Calculated properties

compound	symmetry	system	functional	remark	result
YPd7	Fm-3m	La(Y), 1 in 4	DFT-PBEsol	-	density of states within about 0.4 eV of the Fermi level 1.072 states/eV per atom
IrCo2NiGa4	R-3m	(11-20) facet, 8.2 Å film	hybrid DFT (HSE06)	doubtful: the cells may be in different spin or electronic states, so their differences needn't come from the stated change	work function 4.82 eV
In3GaSe4	Pm	2D slab, 1 layer	DFT (LDA)	-	electron effective mass 0.16 m_e
TiVO4	I4_1md	-	r²SCAN-L	doubtful: it includes the strain energy of another functional's geometry	energy of mixing from VO2 and TiO2 in the P42/mnm structure 18.97 meV/atom